DD-r2SCAN gives the vacancy–B complex (V_Si–B_C) in 4H-SiC (on the hexagonal site of Si and the quasi-cubic site of C, magnetic moment 1 μB at charge +2 and 0 μB at charge +1, metastable configuration at charge +1) (remark: it has rearranged away from the named sites; a lower state was found; one charge is never the lowest (negative U); the same atoms are lower as another defect) a ΔQ (+2/+1) of 0.90 amu^½ Å and a largest atomic displacement between the +2 and +1 charge states of 0.09 Å.